[r2SCAN meta-GGA] tetragonal BaWO4: crystal density = 6.33 g/cm³, energy above the convex hull of competing phases = -91 meV atom⁻¹, cohesive energy per atom = 6.44 eV/atom; vs observed: density = 6.35 g/cm³ (tetragonal)
[r²SCAN+rVV10] LiSCN (No. 63): crystal density = 1.61 g/cm³, energy above the convex hull of competing phases = 208 meV atom⁻¹, cohesive energy per atom = 4.67 eV/atom
[r2SCAN meta-GGA] Na3Br3(ClO2)2 (C2/m): crystal density = 2.93 g/cm³, energy above the convex hull of competing phases = 280 meV atom⁻¹, cohesive energy per atom = 2.50 eV/atom
[r2SCAN meta-GGA] YB2C2 (No. 47): crystal density = 4.32 g/cm³, energy above the convex hull of competing phases = 157 meV atom⁻¹, density of states at the Fermi energy = 0.15 per eV per atom
[r2SCAN meta-GGA] epsilon-FeSi-type NiSi: crystal density = 6.48 g/cm³, energy above the convex hull of competing phases = 108 meV atom⁻¹, cohesive energy per atom = 5.03 eV/atom, density of states at the Fermi energy = 0.30 per eV per atom; vs observed: NiSi (orthorhombic, Pnma): density = 5.97 g/cm³ (calculated from X-ray lattice constants)
[r²SCAN+rVV10] CsRbTe (No. 129): crystal density = 3.91 g/cm³, energy above the convex hull of competing phases = 32 meV atom⁻¹, cohesive energy per atom = 2.59 eV/atom
[r²SCAN+rVV10] SrSn2As2 (P63mc): crystal density = 5.53 g/cm³, cohesive energy per atom = 3.62 eV/atom
[r2SCAN meta-GGA] Cu2InGaS4 (I-4): crystal density = 4.60 g/cm³, energy above the convex hull of competing phases = 4 meV atom⁻¹, cohesive energy per atom = 3.77 eV/atom
[r2SCAN meta-GGA] KAlTiO4 (No. 173): crystal density = 2.64 g/cm³, energy above the convex hull of competing phases = 13 meV atom⁻¹, cohesive energy per atom = 5.98 eV/atom
[r2SCAN meta-GGA] CaPd2As2 (No. 139): crystal density = 7.06 g/cm³, energy above the convex hull of competing phases = 10 meV atom⁻¹, cohesive energy per atom = 4.00 eV/atom, density of states at the Fermi energy = 0.35 per eV per atom
[r2SCAN meta-GGA] CsTlI3 (No. 8): crystal density = 4.75 g/cm³, energy above the convex hull of competing phases = 78 meV atom⁻¹, cohesive energy per atom = 2.27 eV/atom, density of states at the Fermi energy = 0.09 per eV per atom
[r2SCAN meta-GGA] TaW2Tc (No. 216): crystal density = 16.86 g/cm³, energy above the convex hull of competing phases = 115 meV atom⁻¹, cohesive energy per atom = 7.71 eV/atom, density of states at the Fermi energy = 0.37 per eV per atom
[r2SCAN meta-GGA] Ca5Ga3 (No. 140): crystal density = 2.92 g/cm³, energy above the convex hull of competing phases = 6 meV atom⁻¹, cohesive energy per atom = 2.80 eV/atom, density of states at the Fermi energy = 0.55 per eV per atom
[GGA-PBE] Pd2TeI2 (No. 187): crystal density = 6.28 g/cm³, energy above the convex hull of competing phases = 9 meV atom⁻¹, cohesive energy per atom = 2.77 eV/atom, density of states at the Fermi energy = 0.24 per eV per atom
[r2SCAN meta-GGA] gamma-TiFeH2 (No. 65): crystal density = 5.72 g/cm³, energy above the convex hull of competing phases = 161 meV atom⁻¹, cohesive energy per atom = 3.75 eV/atom, density of states at the Fermi energy = 0.39 per eV per atom; vs observed: TiFeH2 (phase not stated): density = 5.47 g/cm³
[r²SCAN+rVV10] 1T-TaS2 (P-3m1): crystal density = 6.97 g/cm³, energy above the convex hull of competing phases = 23 meV atom⁻¹, cohesive energy per atom = 6.02 eV/atom, density of states at the Fermi energy = 0.49 per eV per atom; vs observed: density = 7.1 g/cm³ (1s, pycnometry); TaS2 (phase not stated): cohesive energy = 5.87 eV per atom